Simulation summary

r2SCAN+rVV10 run on LaPuH2I4 [P-6m2] finished: density-of-states mass of conduction electrons = 6.6 mₑ, 300 K effective density of conduction-band states NC = 4.2e+20 cm^-3, splitting between the lowest CB and the next like-spin CB = 0.13 eV, separation between the spin-up and spin-down conduction band minima = 1.49 eV, hole effective mass mp* = 37 mₑ, m*_DOS,h = 10 mₑ